Simulation summary

With r2SCAN, we obtain for BiPa$_2$SbO$_8$ in I$\bar{4}$m2 a high-frequency dielectric constant ε$_∞$ of 6.85, a lowest optical phonon frequency at Γ of -97 cm⁻¹ and a highest phonon frequency at Γ with the non-analytical term correction of 638 cm⁻¹.